Simulation summary

r²SCAN+rVV10 on rescaled rev-vdW-DF2 geometries run on inward diffusion of N at the Ir(111) surface, 1.7 N atoms/nm², from its most stable site up to 2.15 Å deep to that 2.15 to 4.3 Å deep (remark: not checked against measurements; not the effective barrier, as the route passes a lower minimum that would trap the atom) finished: energy of the saddle point relative to the starting site, without zero-point energy = 3.65 eV
BEEF-vdW on rescaled rev-vdW-DF2 geometries run on O diffusion from a deeper to a shallower site at Co/Si-terminated CoSi₂(110), the most weakly bound atom of an adsorbed layer of 4.9 O atoms/nm² (4 per cell), with the others left on the surface, from its most stable site 2.15 to 4.3 Å deep to that up to 2.15 Å deep (remark: not checked against measurements; not the effective barrier, as the route passes a lower minimum that would trap the atom) finished: energy of the saddle point relative to the starting site, without zero-point energy = 0.53 eV
rev-vdW-DF2 run on outward diffusion of O at the Si-terminated hexagonal MoSi₂(10-11) surface, 1.4 O atoms/nm², from its most stable site up to 2.15 Å deep to that on the surface (remark: not checked against measurements; a host atom moved far off its site; the saddle leads to a state with a displaced host atom; not the effective barrier, as the route passes a lower minimum that would trap the atom) finished: energy of the saddle point relative to the starting site, without zero-point energy = 0.11 eV
BEEF-vdW on rescaled rev-vdW-DF2 geometries run on inward hopping of H at the Mo (110) facet, the most weakly bound atom of an adsorbed layer of 10.7 H atoms/nm² (6 per cell), with the others left on the surface, from its most stable site up to 2.15 Å deep to that 2.15 to 4.3 Å deep (remark: not checked against measurements; not the effective barrier, as the route passes a lower minimum that would trap the atom) finished: energy of the saddle point relative to the starting site, without zero-point energy = 0.50 eV
RPBE on rescaled rev-vdW-DF2 geometries run on inward hopping of C at the W (100) facet, 1.2 C atoms/nm², from its most stable site up to 2.15 Å deep to that 2.15 to 4.3 Å deep (remark: not checked against measurements; not the effective barrier, as the route passes a lower minimum that would trap the atom) finished: energy of the saddle point relative to the starting site, without zero-point energy = 2.58 eV
r²SCAN+rVV10 on rescaled rev-vdW-DF2 geometries run on inward hopping of F at the Cu (111) facet, 2.0 F atoms/nm², from its most stable site up to 2.15 Å deep to that 2.15 to 4.3 Å deep (remark: not checked against measurements; the saddle leads to a state with a displaced host atom; not the effective barrier, as the route passes a lower minimum that would trap the atom) finished: energy of the saddle point relative to the starting site, without zero-point energy = 0.58 eV
BEEF-vdW on rescaled rev-vdW-DF2 geometries run on O migration toward the Si-terminated (10-12) face of NbSi₂ from below, the most weakly bound atom of an adsorbed layer of 4.9 O atoms/nm² (5 per cell), with the others left on the surface, from its most stable site 2.15 to 4.3 Å deep to that up to 2.15 Å deep (remark: not checked against measurements; not the effective barrier, as the route passes a lower minimum that would trap the atom) finished: energy of the saddle point relative to the starting site, without zero-point energy = 0.81 eV
rev-vdW-DF2 run on F diffusion from a deeper to a shallower site at Ni/Si-terminated NiSi(010), axes b < a < c, 1.7 F atoms/nm², from its most stable site up to 2.15 Å deep to that on the surface (remark: not checked against measurements; metastable, as a structure with a displaced host atom lies lower; the saddle leads to a state with a displaced host atom; not the effective barrier, as the route passes a lower minimum that would trap the atom) finished: energy of the saddle point relative to the starting site, without zero-point energy = 0.02 eV
rev-vdW-DF2 run on outward diffusion of O at the Ru/Si-terminated CsCl-type RuSi(110) surface, the most weakly bound atom of an adsorbed layer of 5.5 O atoms/nm² (4 per cell), with the others left on the surface, from its most stable site 2.15 to 4.3 Å deep to that on the surface (remark: not checked against measurements; the layer reconstructs the surface, and other reconstructions may be lower; not the effective barrier, as the route passes a lower minimum that would trap the atom) finished: energy of the saddle point relative to the starting site, without zero-point energy = 0.39 eV
r²SCAN+rVV10 on rescaled rev-vdW-DF2 geometries run on hydrogen outdiffusion at the ruthenium (10-11) surface, the most weakly bound atom of an adsorbed layer of 15.1 H atoms/nm² (10 per cell), with the others left on the surface, from its most stable site 2.15 to 4.3 Å deep to that up to 2.15 Å deep (remark: not checked against measurements; not the effective barrier, as the route passes a lower minimum that would trap the atom) finished: energy of the saddle point relative to the starting site, without zero-point energy = 0.60 eV
BEEF-vdW on rescaled rev-vdW-DF2 geometries run on inward diffusion of O at the TiN(100) surface, 1.4 O atoms/nm², from its most stable site up to 2.15 Å deep to that 2.15 to 4.3 Å deep (remark: not checked against measurements; a host atom moved far off its site; not the effective barrier, as the route passes a lower minimum that would trap the atom) finished: energy of the saddle point relative to the starting site, without zero-point energy = 3.34 eV
r²SCAN+rVV10 on rescaled rev-vdW-DF2 geometries run on migration of the S atom deeper into ZrSi₂ at its Si-terminated (021) surface, axes c < a < b, 1.6 S atoms/nm², from its most stable site up to 2.58 Å deep to that 2.58 to 5.16 Å deep (remark: not checked against measurements; metastable, as a structure with a displaced host atom lies over 1 eV lower; a lower route may have been missed; the saddle leads to a state with a displaced host atom; not the effective barrier, as the route passes a lower minimum that would trap the atom) finished: energy of the saddle point relative to the starting site, without zero-point energy = 2.10 eV